Compound, Symmetry, Functional, Remark, Result
Ca4N2HCl, R-3m, PBEsol, doubtful, hole mass (harmonic mean over directions) 2.717 m_e
BaSn2O3, C2/c, vdW-DF2, -, hole mass (harmonic mean over directions) 0.765 m_e; shear modulus (Hill average) 17.14 GPa; Young's modulus (Hill average) 44.91 GPa; Poisson's ratio (Hill average) 0.310; longitudinal speed of sound in a polycrystal 3.518 km/s
CaIn2PbI6, R3, AK13, -, hole mass (harmonic mean over directions) 1.837 m_e
CaAl2C2, P-3m1, r2SCAN, -, hole mass (harmonic mean over directions) 0.476 m_e
SrAgPO4, Cmcm, r2SCAN+D4, -, hole mass (harmonic mean over directions) 1.497 m_e; highest zone-centre vibration of the computed cell 1065 cm⁻¹
CaMgAsN3, P21, rMGGAC, doubtful, hole mass (harmonic mean over directions) 2.094 m_e
FrMgI3, P63/mmc, OFR2, -, hole mass (harmonic mean over directions) 0.971 m_e
Al4SiGe3O14, R-3m, WC, -, hole mass (harmonic mean over directions) 1.127 m_e
Pb2Zn3Se3Te2, R3m, r2SCAN, -, hole mass (harmonic mean over directions) 0.348 m_e
ScPO4, Cmmm, r2SCAN, -, hole mass (harmonic mean over directions) 1.918 m_e
Mo3S5Te, Cm, r2SCAN+D3(BJ), -, hole mass (harmonic mean over directions) 0.857 m_e; shear modulus (Hill average) 35.97 GPa; Young's modulus (Hill average) 87.71 GPa; Poisson's ratio (Hill average) 0.219
Mn3HgTe4, P1, HSE12s, -, hole mass (harmonic mean over directions) 0.433 m_e; largest spin moment on one atom 4.720 μB
CdZn3S2Te2, Pm, GLLB-SC, -, hole mass (harmonic mean over directions) 0.257 m_e
MgPbSeS, I41md, r2SCAN, -, hole mass (harmonic mean over directions) 0.242 m_e
RbPbIrH6, P3m1, rMGGAC, -, hole mass (harmonic mean over directions) 2.163 m_e
CsNaY2Se4, P-6m2, PBEsol, -, hole mass (harmonic mean over directions) 0.605 m_e; shear modulus (Hill average) 21.15 GPa; Young's modulus (Hill average) 53.93 GPa; elastic constant C11 75.44 GPa; elastic constant C12 24.04 GPa
Li2Pb2Se3, C2/m, r2SCAN, -, hole mass (harmonic mean over directions) 0.591 m_e; highest zone-centre vibration of the computed cell 368.6 cm⁻¹
In2Al2SbAs3, Cm, r2SCAN+D3(BJ)+SOC, -, hole mass (harmonic mean over directions) 0.149 m_e
Ti2SnO6, P-31m, revTPSS, -, hole mass (harmonic mean over directions) 1.249 m_e
GaAl4P5, I-4m2, TPSS, -, hole mass (harmonic mean over directions) 0.338 m_e
Li2CdI4, Cmmm, OFR2, doubtful, hole mass (harmonic mean over directions) 1.027 m_e
Rb2ZnGeTe4, I-42m, optB86b-vdW, -, hole mass (harmonic mean over directions) 0.670 m_e
GaAlTeSSe, P1, LDA, -, hole mass (harmonic mean over directions) 0.769 m_e; highest zone-centre vibration of the computed cell 474.5 cm⁻¹
ordered GaP0.4As0.6, C2, PBEsol, -, hole mass (harmonic mean over directions) 0.132 m_e; shear modulus (Hill average) 47.06 GPa; Young's modulus (Hill average) 116.8 GPa; Poisson's ratio (Hill average) 0.241; Vickers hardness (empirical estimate) 7.105 GPa
GaAl2In2BAs6, Cm, r2SCAN+D3(BJ), -, hole mass (harmonic mean over directions) 0.169 m_e; energy of mixing from GaAl4BAs6 and GaIn4BAs6 in the Cm structure -5.391 meV/atom
CsRbCaClI3, Imm2, MS2, doubtful, hole mass (harmonic mean over directions) 1.674 m_e
Zn4TaPN6, Cm, PBEsol, -, hole mass (harmonic mean over directions) 1.054 m_e; shear modulus (Hill average) 72.57 GPa; Young's modulus (Hill average) 190.5 GPa; Poisson's ratio (Hill average) 0.313; longitudinal speed of sound in a polycrystal 6.269 km/s
Ga2STe2, Cc, r2SCAN+D4, -, hole mass (harmonic mean over directions) 0.462 m_e
K3H2F, P-3m1, PBEsol+D3(BJ), doubtful, hole mass (harmonic mean over directions) 2.494 m_e
Cs2SeF2Br2Cl2, Fmmm, r2SCAN+D3(BJ)-ATM, -, hole mass (harmonic mean over directions) 2.399 m_e; highest zone-centre vibration of the computed cell 447.6 cm⁻¹
CaTc2O8, P-3m1, r2SCAN+rVV10, doubtful, hole mass (harmonic mean over directions) 3.094 m_e
Sr3Y4O9, R3, TASK, doubtful, hole mass (harmonic mean over directions) 1.879 m_e